Computed values

formula  space group  case  method  remark  E_core − E_core(lowest structure in r2SCAN) [eV/Å]
AlAs  F4̄3m  perfect 0° (screw) dislocation, Burgers vector 1/2⟨110⟩, line along ⟨110⟩, core structure: shuffle set, in the middle of a six-membered ring, dipole array with cores 20 Å apart  HSE06 on r²SCAN geometries  the same calculation in r2SCAN missed its lab check; the lowest core is split in two, so its energy depends on the cell; the structures' cores lie at unlike spacings  0.032